Co(0001) with adsorbed ClF3 and no other surface species or termination layer (coverage 1.19 per nm², reacted: split into Cl (on Co) and 3 × F (on Co), 3 Cl-F bonds opened) was studied in r2SCAN+rVV10, where its Σq_Bader over the original adsorbate atoms equals -2.65 e, its change in surface work function due to the adsorbate equals 0.34 eV and its absolute value of the Hirshfeld magnetic moment on the adsorbate equals 0.43 Bohr magnetons.
Within r2SCAN+rVV10, XeF2 adsorbed on bare cubic TaN(100), distorted (coverage 0.65 per nm², reacted: split into Xe (on Ta) and 2 × F (on Ta), 2 Xe-F bonds opened) (remark: the thin slab distorts; the surface is metastable, as it has a lower form) is found to have a Σq_Bader over the original adsorbate atoms of -1.38 e and a change in surface work function due to the adsorbate of 0.28 eV.